First-principles data

formula & space group & method & bulk modulus B$_{0}$ [GPa] \\
\hline
Co3IrGa12 & Amm2 & MACE-MPA-0 (machine-learned potential) & 102 \\